Crystal; Space group; System; Functional; Remark; E_f [eV]
TiPt4S4Se6; P3m1; neutral Ti interstitial, 45-atom cell, from the pure elements; HSE06+D3(BJ); doubtful: it includes the strain energy of another functional's geometry; -1.4
Mn4GeS8; R-3m; neutral Ge interstitial, 26-atom cell, from the pure elements; r2SCAN; -; 0.1
Zr4InSiC2; P-6m2; neutral Zr-on-In antisite, 32-atom cell, from the pure elements; SG4; doubtful: it includes the strain energy of another functional's geometry; 1.3
HfPt2NiSi4; Pm; neutral Pt vacancy (10-fold site), 32-atom cell, from the pure elements; LDA; doubtful: it includes the strain energy of another functional's geometry; 1.7